an unsupported 8-cation-layer (101) slab cleaved from ferroelectric o-ZrO2 (Pca21) (c as the polar axis, biaxial strain of -3%, no adsorbates, positive and negative faces defined by the unrelaxed slab's polarization) was studied in one-shot HSE06 on r²SCAN+rVV10 orbitals and geometries (remark: not checked against measurements), where its energy of the equally strained crystal that it was cut from relative to the bulk monoclinic (P21/c) phase without strain equals 134.3 meV per cation.
a freestanding (112)-oriented tetragonal HfO2 (P42/nmc) thin film with a thickness of 8 cation layers (Miller indices referred to a 3.6 × 3.6 × 5.2 Å cell, under -1.5% biaxial strain, clean surfaces) was studied in PBEsol on r²SCAN+rVV10 geometries (remark: not checked against measurements), where its energy of the equally strained crystal that it was cut from relative to the bulk monoclinic (P21/c) phase without strain equals 149.5 meV per cation.